DFT results

Formula  Symmetry  Case  Functional  Remark  net magnetic moment μ [Bohr magnetons per atom]
rhombohedral Na2MgCoF6  R3  -  HSE  -  0.3
orthorhombic Rb2CuCl2Br2  Cmce  (110) facet, film thickness 9.8 Å  LDA+U  doubtful  0.1
RbNiInCl6  P312  -  HSE  -  0.2
rhombohedral NiGeO3  R-3  (11-20) facet, film thickness 9.9 Å  r²SCAN+rVV10  -  0.4